Simulation summary

* tetragonal MgHgSi2As4 (I-4, #82), Te_As center, on 1 of 20 sublattice sites: HSE06 (remark: doubtful: it includes the strain energy of another functional's geometry) ΔE_sub 1.26 eV
* Y2ScAlN4 (C2/m), Zr substituting for Y, 1 in 8: r²SCAN ΔE_sub -0.48 eV
* tetragonal MgAg2SiS4 (I-42m, #121), Ga_Si center, on 1 of 4 sublattice sites: AM05 (remark: doubtful: it includes the strain energy of another functional's geometry) ΔE_sub 0.77 eV
* arsenic(III) oxide (As2O3), Ge_As center (site 2 of 2) in a sheet, on 1 of 8 sublattice sites: LDA (remark: doubtful: it includes the strain energy of another functional's geometry) ΔE_sub 0.58 eV
* RbAgO2 (C2/c), N substituting for O, 1 in 16: HSE06 ΔE_sub 3.71 eV
* orthorhombic Ba2ZnBi2 intermetallic (Cmc21, #36), Sn_Bi center (8-fold site), on 1 of 12 sublattice sites: PET-MAD-S 1.6 (machine-learned potential) ΔE_sub 1.07 eV
* rhombohedral Ti2Si2MoC5 (R3m, #160), Sb_Si center (site 2 of 2), on 1 of 8 sublattice sites: r2SCAN+D3(BJ)-ATM ΔE_sub 2.48 eV
* tetragonal barium copper oxide (BaCu2O2) (I41/amd, #141), Cs_Ba center, on 1 of 6 sublattice sites: PBEsol (remark: doubtful: it relaxed to a cell whose proportions differ from the given one's by over 8%) ΔE_sub 2.88 eV
* V2TiMoO8 (Cmm2), S substituting for O (site 3 of 4), 1 in 16: r²SCAN ΔE_sub 4.27 eV
* orthorhombic lithium permanganate (LiMnO4) (Cmcm, #63), Mg_Li center, on 1 of 8 sublattice sites: r2SCAN+rVV10 ΔE_sub -2.27 eV
* cubic YRuGa3 intermetallic (Pm-3m, #221), In_Ga center (10-fold site), on 1 of 18 sublattice sites: PET-OMAD-S (machine-learned potential) ΔE_sub 0.65 eV
* orthorhombic strontium orthostannate (Sr2SnO4) (Cmce, #64), In_Sn center, on 1 of 4 sublattice sites: HSE06 ΔE_sub 3.09 eV
* orthorhombic Ba2Ir3AgSn4 intermetallic (C222, #21), Pb_Sn center (site 1 of 3), on 1 of 12 sublattice sites: PBEsol ΔE_sub 0.87 eV
* pyrite-type GeN2 (Pa-3, #205), Cd_Ge center, on 1 of 8 sublattice sites: HSE06 (remark: doubtful: it includes the strain energy of another functional's geometry) ΔE_sub 4.84 eV
* Mo6SnSe8 (R-3), Sb substituting for Sn, 1 in 4: HSE06 (remark: doubtful: the cells may differ in a second way, such as a distortion that only some of them made, so their differences needn't come from the stated change) ΔE_sub 0.74 eV
* 2H-WS2 (P63/mmc), Li substituting for W, 1 in 8: LDA (remark: doubtful) ΔE_sub 4.13 eV